{"compound": "V_O–N complex near the a-Al₂O₃/a-InGaZnO₄ interface", "system": "1.5 Å into the a-InGaZnO₄ from interface 1", "method": "TASK", "remark": "one site in one model; the glass itself may hold the carrier; the same calculation in HSE06 missed its lab check", "trap energy ET − EV for the +2/+1 transition, with respect to the a-InGaZnO₄ valence band [eV]": 0.87}
{"compound": "decomposition of adsorbed cyclo[C(CCH)CCHCHCHCH] to adsorbed cyclo[CCCHCHCHCH] and adsorbed CHC on Ru(101̄5)", "method": "harmonic transition-state theory on rev-vdW-DF2", "remark": "this method missed its lab check on barriers", "200 °C forward rate constant, log10(k/s⁻¹)": -0.2, "300 °C forward rate constant, log10(k/s⁻¹)": 2.2, "400 °C forward rate constant, log10(k/s⁻¹)": 3.9, "log10 kb (s⁻¹ per site, unit coverages) at 300 °C": 0.7}
{"compound": "Ta ad-cluster of 4 atoms on Cu(100)", "system": "unreacted with the surface", "method": "r²SCAN+rVV10", "remark": "this method missed its lab check", "energy of the heaped or upright form less the flat-lying form [eV]": 1.39}
{"compound": "gaseous Fe(CO)3(N2)", "system": "name: tricarbonyl(dinitrogen)iron", "method": "binary-encounter-Bethe (BEB) theory on Hartree-Fock orbitals with an ωB97M-V threshold", "remark": "not checked against measurements; Hartree-Fock's electronic state may differ from DFT's", "total electron-impact ionization cross section at 8 eV [Å²]": 0.0866, "total electron-impact ionization cross section at 10 eV [Å²]": 0.458, "total electron-impact ionization cross section at 12 eV [Å²]": 0.826, "total electron-impact ionization cross section at 15 eV [Å²]": 1.37, "total electron-impact ionization cross section at 20 eV [Å²]": 2.88, "total electron-impact ionization cross section at 30 eV [Å²]": 6.76}
{"compound": "HfZrO4", "space_group": "P21", "system": "N on O's site, an ordered alloy, on the 2a site with 2 Zr + 1 Hf + 1 O neighbours at a mean 2.21 Å, with the pure elements as reservoirs", "method": "hybrid DFT (HSE06)", "remark": "an unsure finite-size correction; not checked against measurements", "formation energy at the VBM for charge state +5 [eV]": -1.11}
{"compound": "gallium zinc oxide (amorphous, 5 Ga per 1 Zn)", "system": "Ga atom (neighbours O at 1.84, 1.87, 1.91, 1.97 and 2.08 Å; nearest metal Ga at 2.89 Å; 4.48 Å from the defect) at an O vacancy (charge +1; the missing O was bonded to 1 Ga and 2 Zn; nearest metals Ga at 1.9 Å, Zn at 2.3 Å, Zn at 2.5 Å, Ga at 3.3 Å and Ga at 3.5 Å)", "method": "DFT (r2SCAN)", "remark": "not checked against measurements; a learned potential made the glass; this method's Ga and In couplings were 30 to 70% too small in two measured radicals; the isotropic part lacks core polarization; this form is never the stable one in HSE06", "⁶⁹Ga isotropic hyperfine coupling constant [MHz]": 39.8, "smallest-magnitude ⁶⁹Ga A-tensor principal value [MHz]": 37.7, "intermediate-magnitude ⁶⁹Ga A-tensor principal component [MHz]": 38.5, "⁶⁹Ga hyperfine principal value (largest in magnitude) [MHz]": 43.2}
{"compound": "oxygen vacancy in amorphous indium–gallium oxide (In:Ga atomic ratio 1:5)", "system": "structure 8, 180 atoms per cell, EF = EC, μ = ½E(O₂)", "method": "hybrid DFT (HSE06)", "remark": "a learned potential made the glass; not checked against measurements", "combined formation (lowest) and long-range migration energy, E_f + Eb, in the +2 charge state [eV]": 4.17}
{"compound": "InGaZnO₄ in non-crystalline form", "system": "reaction Ga-O + H2 → Ga-H + H-O of one molecule with one Ga-O bond, single reaction site chosen for low E_product, 1.84 Å bond, first shell of attacked Ga: 4 O, of leaving O: 2 Ga and 1 Zn, θ at O = 89° and 96° relative to the bond", "method": "r²SCAN+rVV10", "remark": "a learned potential made the glass; reducing the cations instead may be far more favourable; leaves out any barrier to the bond's final parting", "calculated zone-center band gap of the transition-state supercell [eV]": 1.34}